Simulation summary

Hf substituting for Lu in half-Heusler LuNiSb (F-43m) (1 in 8) was studied in DFT (PBEsol), where its substitution energy equals 0.69 eV.
the Cu3In2O6Sc (010) surface (C2/m, #12) (9.8 Å thin film) was studied in PET-MAD-S 1.6 (machine-learned potential), where its surface energy γ equals 1.06 J/m^2.
Within PET-OMAD-S (machine-learned potential), the (111) surface of Ru (Fm-3m) (19.8 Å film) is found to have a surface energy γ of 2.47 J/m^2.
PbSe2SnTe (R3m, #160) was studied in rVV10, where its cell parameter a equals 4.236 angstrom, its unit-cell edge length c equals 29.11 angstrom, its ρ equals 6.732 g/cm³, its mean nearest-neighbor separation equals 2.949 angstrom and its mean interlayer spacing ⟨d⟩ equals 9.705 angstrom.
Within DFT (PBE), HgS2SeZn2 (P3m1, #156) is found to have a formation energy per atom of -0.52 eV per atom.
A (100) film of ReCoB (about 8 Å thick, with Pd for the outermost Co) was studied in DFT (PBEsol), where its density of states within about 0.2 eV of the Fermi energy equals 0.661 states/eV per atom.
the BNi (001) surface (Cmcm, #63) (8.9 Å thin film) was studied in DFT (PBEsol), where its mean nearest-neighbor separation equals 1.926 angstrom, its height difference between the highest and lowest nuclei in the film equals 7.332 angstrom and its minimum nearest-neighbour distance equals 1.787 angstrom.
Within PET-MAD-S 1.6 (machine-learned potential), the neutral Ge vacancy (V_Ge) (site 5 of 5) in Ge5Si9 (R3m, #160) (42-atom simulation cell, Si-rich chemical potentials) is found to have a formation energy of 2.97 eV.
the ordered Hf0.25Ti0.75 (110) surface (P4/mmm, #123) (10.6 Å thin film) was studied in DFT (PBEsol), where its calculated band gap equals 0.00 eV.
Within RPBE, a (0001) film of WSi2 (about 9 Å thick, with Cu for the outermost Si) is found to have a work function of 4.70 eV.
The neutral W vacancy (V_W) (next to 6 Se) in SSeW (P-6m2, #187) (24-atom supercell, referenced to the pure elements) was studied in DFT (PBE) (remark: doubtful: it includes the strain energy of another functional's geometry), where its formation energy equals 4.44 eV.
Within DFT (PBE), the neutral Cr vacancy (V_Cr) in Cr2O4Zn (I4_1/amd, #141) (28-atom host supercell) is found to have a net spin magnetisation per cell of 2 Bohr magnetons and a maximum atom-resolved spin moment of 2.322 Bohr magnetons.
Within GFN1-xTB (tight binding), Si3Ge (P-4m2) is found to have a B0 of 81 GPa.
Within DFT (PBE), the (111) surface of Cu (Fm-3m) (16.4 Å film) is found to have a work function of 4.88 eV. Measurements on it find a work function of 4.85 eV ((111) face).
Within r²SCAN+D3(BJ), Sb at the S position (Sb_S) (3-fold site) in a sheet of Bi2S3 (1 in every 18 substituted) is found to have a net spin magnetisation per cell of 1 Bohr magnetons and a maximum atom-resolved spin moment of 0.361 Bohr magnetons.
Within r2SCAN meta-GGA, Co at the Ni position (Co_Ni) in Al4NiPt3 (R3, #146) (1 in every 4 substituted) (remark: doubtful) is found to have a density of states within about 0.4 eV of the Fermi energy of 0.262 states/eV per atom.
Fe6Ge5SiZr (P-6m2, #187) was studied in TPSS, where its total magnetic moment per atom equals 0.65 μ_B/atom.
Within DFT (PBEsol), a neutral Ge-on-Si antisite defect (Ge_Si) (site 1 of 2) in ordered Ge0.25Si0.75O2 (C2, #5) (24-atom supercell, referenced to the pure elements) is found to have a formation energy of 3.64 eV.
As at the S position (As_S) (site 2 of 6) in CdS6Zn5 (P3m1, #156) (1 in every 18 substituted) was studied in r2SCAN meta-GGA, where its substitution energy equals 2.55 eV.
The (010) surface of PdNiSi2 (Pmc21) (17.5 Å film) was studied in DFT (PBEsol), where its work function equals 4.37 eV.
Within DFT (PBEsol), As4Fe (C2/c, #15) (remark: without LO-TO splitting) is found to have a highest Γ-point phonon frequency of 322 cm⁻¹.
Within DFT (PBE), the SZr (110) surface (P4/nmm, #129) (7.7 Å thin film) is found to have a work function of 3.02 eV.
Within HSE06@PBE, LiNaO6Ta2 (R3, #146) is found to have a calculated band gap of 5.17 eV.
β-N4Si3 was studied in HSE06 hybrid DFT, where its calculated max. energy gap near EF equals 5.724 eV and its calculated highest occupied to lowest unoccupied eigenvalue gap equals 5.724 eV. In experiments on N4Si3 (amorphous), the band gap is 4.8 eV (photoelectron spectroscopy).